r²SCAN+rVV10 gives trigonal Rb<sub>2</sub>Sn<sub>2</sub>BiP (P3m1) a cell volume per atom of 35.4 Å^3/atom. r²SCAN gives monoclinic Zn<sub>4</sub>O(AsO<sub>4</sub>)<sub>2</sub> (P2<sub>1</sub>/c) a 44 component of the elastic stiffness tensor in Voigt notation of 45.1 GPa, a 55 component of the elastic stiffness tensor in Voigt notation of 46.6 GPa, a 66 component of the elastic stiffness tensor in Voigt notation of 33.7 GPa, a 15 component of the elastic stiffness tensor in Voigt notation of -8.7 GPa, a 25 component of the elastic stiffness tensor in Voigt notation of -1.3 GPa and a 35 component of the elastic stiffness tensor in Voigt notation of -3.6 GPa.